First-principles data

Q: What does LDA give for substitutional lead on the antimony site in CuSbSnS4 (space group Imma, orthorhombic) (1-in-4 replacement)?
A: The density of states within about 0.4 eV of the Fermi energy is 0.286 states/eV per atom.

Task: estimate the PBEsol result for ScIrCoIn (space group F-43m, cubic).
Answer: density of states within about 0.4 eV of the Fermi energy 0.448 states/eV per atom

Q: What does r²SCAN give for substitutional lithium on the copper site (4-fold site) in Sr2AgCu3As4 (space group C222, orthorhombic) (1-in-9 replacement)?
A: The density of states within about 0.4 eV of the Fermi energy is 0.330 states/eV per atom.

Task: estimate the HSE06 result for the (100) face of Ag4Al5 (space group P-1, triclinic) (4.0 Å thick film).
Answer: WF 4.2 eV

Q: What does HSE06 give for substitutional antimony on the copper site in chalcopyrite CuGaTe2 (1-in-8 replacement) (remark: doubtful)?
A: The substitutional energy is 4.0 eV.

Task: estimate the r2SCAN+SOC result for the (111) surface of Mg3Ga (space group Pm-3m) (10.0 Å film).
Answer: surface energy 0.6 J/m²

Task: estimate the r2SCAN+rVV10 result for La2IrAu3Ga4 (space group P-4m2, tetragonal).
Answer: density of states within about 0.4 eV of the Fermi energy 0.504 states/eV per atom

Task: estimate the rVV10 result for Bi substituting for Te in Nb2CSTe (space group P3m1) (1 in 7).
Answer: computed E_LUMO − E_HOMO 0.000 eV

Task: estimate the SevenNet-0 (machine-learned potential) result for MoPtNi2 (space group I-4m2, tetragonal) (remark: doubtful: it relaxed to a cell whose proportions differ from the given one's by over 8%).
Answer: bulk modulus B_0 212 GPa

Q: What does HISS give for the (110) surface of Hf3Se (space group Cmcm) (10.1 Å film) (remark: doubtful: it includes the strain energy of another functional's geometry)?
A: The surface energy is 1.8 J/m².

Task: estimate the PBEsol result for a neutral silicon vacancy (site 6 of 9) in GeSi9C2 (space group Pmm2, orthorhombic) (48-atom simulation cell).
Answer: density of states within about 0.4 eV of the Fermi energy 0.115 states/eV per atom

Task: estimate the HISS result for ScW (space group P4/nmm, tetragonal).
Answer: density of states within about 0.2 eV of the Fermi energy 0.622 states/eV per atom and mean Fermi speed 3.677 10⁵ m/s

Task: estimate the PBEsol result for a neutral Mg-on-Zn antisite (site 1 of 3) in Mg3CdZn3O7 (space group R3m) (42-atom cell).
Answer: computed largest energy gap near the Fermi level 0.662 eV and computed E_LUMO − E_HOMO 0.662 eV

Q: What does GW (G0W0 from r2SCAN) give for substitutional bismuth on the arsenic site in CaGa2As2 (space group P63/mmc, hexagonal) (doped with 6.25% bismuth)?
A: The computed largest energy gap near the Fermi level is 0.443 eV and the computed E_LUMO − E_HOMO is 0.443 eV.

Task: estimate the PBEsol result for substitutional gallium on the aluminum site in InAlB4N6 (space group P3m1, trigonal) (1-in-4 replacement).
Answer: computed E_LUMO − E_HOMO 0.036 eV

Q: What does PBEsol give for substitutional hafnium on the titanium site in Ti3Zn3N (space group Fd-3m, cubic) (1-in-12 replacement)?
A: The density of states within about 0.4 eV of the Fermi energy is 0.713 states/eV per atom.

Task: estimate the HSE06+D3 result for BiSb3S3Te3 (space group Pm, monoclinic).
Answer: computed energy band gap 0.4 eV

Q: What does PBEsol give for a neutral sodium vacancy in NaIrS2 (space group P-3m1, trigonal) (36-atom cell, chemical potentials of the pure elements)?
A: The ΔE_f is 1.8 eV.

Q: What does PBEsol give for the (110) face of inverse Heusler Fe2CoSi (space group F-43m, cubic) (7.8 Å thick film) (remark: doubtful)?
A: The density of states within about 0.2 eV of the Fermi energy is 0.774 states/eV per atom and the electron spin polarization in an energy window around E_F is -24.39 %.

Task: estimate the HSE06 result for a neutral strontium-on-lanthanum antisite defect (next to 1 La, 12 Rh and 3 Sr) in SrLa3Rh8 (space group R3m, rhombohedral) (36-atom cell, chemical potentials of the pure elements) (remark: doubtful: it includes the strain energy of another functional's geometry).
Answer: ΔE_f 1.4 eV

Q: What does PET-OMAD-S (machine-learned potential) give for SrPb3Ge2Se8 (space group C2)?
A: The Voigt–Reuss–Hill shear modulus is 11.51 GPa, the Young's modulus E in the Hill approximation is 29.92 GPa, the ω_max(Γ) of the simulation cell is 267.0 cm-1, the mixing energy relative to Sr2GeSe4 and Pb2GeSe4 in the Ama2 structure is -5.366 meV per atom, the polycrystalline Poisson's ratio ν (Hill average) is 0.300 and the isotropic aggregate V_P is 2.508 km/s.

Task: estimate the PBEsol result for substitutional rubidium on the cesium site in CsAgCl3 (space group I4/mmm, tetragonal) (1-in-6 replacement).
Answer: density of states within about 0.4 eV of the Fermi energy 0.214 states/eV per atom

Q: What does v2-sregTM give for the (0001) face of Ir2In3 (space group P-3m1, trigonal) (16.5 Å thick film)?
A: The WF is 4.3 eV.

Task: estimate the HSE06 result for substitutional chlorine on the selenium site (site 2 of 2) in La6IrP2Se3 (space group P-1, triclinic) (1-in-9 replacement).
Answer: density of states within about 0.4 eV of the Fermi energy 0.451 states/eV per atom